Computed values

Rh8Cu (I4/mmm), (110) surface, 5.6 Å film by SevenNet-l3i5 (machine-learned potential) → surface energy 1.99 J/m2
NaCl-type GaN, (110) slab, thickness t = 4.5 Å by PBEsol → surface energy 2.24 J/m2
ZnInSn (F-43m), (110) slab, thickness t = 13.9 Å by HSE06 (remark: doubtful: it includes the strain energy of another functional's geometry) → surface energy 0.43 J/m2
CuIn (P6/mmm), (10-10) surface, 15.3 Å film by r2SCAN → surface energy 0.96 J/m2
CaBi2O4 (C2/m), (001) slab, thickness t = 12.2 Å by r2SCAN+rVV10 → surface energy 0.39 J/m2
WCo3Al2 (P4/mmm), (101) slab, thickness t = 10.5 Å by optB88-vdW (remark: doubtful: it includes the strain energy of another functional's geometry) → surface energy 2.96 J/m2
Ca4Ag2InGa (R-3m), (11-20) slab, thickness t = 10.4 Å by r2SCAN → surface energy 0.68 J/m2
La3P2S (P-3m1), (11-20) slab, thickness t = 10.5 Å by PBEsol → surface energy 1.26 J/m2
Ir2Rh (P-3m1), (0001) surface, 19.8 Å film by PBEsol → surface energy 2.64 J/m2
Cs2PdS2 (Immm), (010) slab, thickness t = 18.4 Å by SevenNet-0 (machine-learned potential) → surface energy 0.31 J/m2
ZnBi2O4 (C2/m), (010) slab, thickness t = 3.4 Å by HSE06 → surface energy 0.35 J/m2
CuGaAl (P4/nmm), (100) slab, thickness t = 4.1 Å by BEEF-vdW (remark: doubtful: it includes the strain energy of another functional's geometry) → surface energy 0.98 J/m2
Ra2CaSeO6 (Fm-3m), (110) slab, thickness t = 5.9 Å by PBEsol → surface energy 1.11 J/m2
HfNiGe2 (Pmn2_1), (100) slab, thickness t = 7.8 Å by PBEsol → surface energy 1.46 J/m2
NiBi3 (Pnma), (010) slab, thickness t = 8.2 Å by HSE06 (remark: doubtful: it includes the strain energy of another functional's geometry) → surface energy 0.48 J/m2
LaZr2Ir2 (I4/mmm), (100) slab, thickness t = 6.8 Å by optB88-vdW (remark: doubtful: it includes the strain energy of another functional's geometry) → surface energy 1.78 J/m2
BeCd2SeTe2 (Imm2), (010) slab, thickness t = 8.5 Å by PET-MAD-S 1.6+D3(BJ) (machine-learned potential) → surface energy 0.44 J/m2
Na4SnSe4 (P-42_1c), (001) slab, thickness t = 7.3 Å by TM (remark: doubtful: it includes the strain energy of another functional's geometry) → surface energy 0.39 J/m2
SrCa2Au3 (P4/mmm), (101) slab, thickness t = 10.3 Å by r2SCAN → surface energy 0.83 J/m2
PbSbO2I (Cmcm), (100) slab, thickness t = 5.7 Å by PBEsol → surface energy 0.43 J/m2
SrNiH6 (R-3m), (11-20) slab, thickness t = 7.0 Å by PBEsol → surface energy 0.68 J/m2
Ta3NbC (C2/m), (110) slab, thickness t = 9.4 Å by PBEsol → surface energy 3.38 J/m2
MgZrPtAg (F-43m), (110) slab, thickness t = 9.3 Å by EAM (force field) → surface energy 1.36 J/m2
LaPtAuGa2 (P4/nmm), (110) slab, thickness t = 6.6 Å by OFR2 (remark: doubtful: it includes the strain energy of another functional's geometry) → surface energy 1.23 J/m2
ordered Ta0.1Nb0.9 (P4/mmm), (101) slab, thickness t = 12.8 Å by r2SCAN+D3(BJ) → surface energy 2.99 J/m2
LaAu4AgGa2 (R-3m), (11-20) surface, 4.4 Å film by PBEsol → surface energy 0.92 J/m2
Y2Se2Te (Immm), (100) slab, thickness t = 8.4 Å by PET-OMat-S (machine-learned potential) → surface energy 0.70 J/m2
V2In (I4/mmm), (110) slab, thickness t = 6.7 Å by PBEsol → surface energy 2.04 J/m2
Ta4Mo (I4/mmm), (101) surface, 9.5 Å film by EAM (force field) → surface energy 2.51 J/m2
TlHClBr (Cm), (010) slab, thickness t = 7.5 Å by HISS (remark: doubtful: it includes the strain energy of another functional's geometry) → surface energy 0.06 J/m2
BaPdGe3 (I4mm), (100) surface, 4.5 Å film by r2SCAN → surface energy 0.74 J/m2
PdNi4 (I4/m), (110) slab, thickness t = 12.0 Å by r2SCAN → surface energy 2.47 J/m2